First-principles data

Ba3Nb2O9Zn (P-3m1, trigonal), point defect Co_Zn
functional: r2SCAN with HSE06 band edges
remark: further charges may be stable
E(+2/+3) - E_VBM: 1.16 eV
E_CBM - E(+2/+3): 3.19 eV
E(+1/+2) - E_VBM: 1.36 eV
E_CBM - E(+1/+2): 3.00 eV
E(0/+1) - E_VBM: 1.98 eV
E_CBM - E(0/+1): 2.38 eV